Within HSE06, the (100) surface of Mn3Ga2Al [Cmmm] (7.6 Å film) (remark: doubtful) is found to have a density of states within about 0.2 eV of the Fermi energy of 0.306 states/eV per atom and a spin polarization P close to the Fermi level of -32.77 %.

Within vdW-DF-cx, the (110) surface of Zr₈N₂O₃ [C2/m] (11.0 Å thick layer) is found to have a density of states within about 0.2 eV of the Fermi energy of 0.716 states/eV per atom.

Within mBEEF, the (110) surface of Ta₂CN [Cmc2₁] (8.2 Å thick layer) is found to have a density of states within about 0.2 eV of the Fermi energy of 0.374 states/eV per atom.

Within HSE06, the (101) surface of Ca₅Mg₄Y [P4/mmm] (3.8 Å thick layer) is found to have a density of states within about 0.2 eV of the Fermi energy of 0.792 states/eV per atom.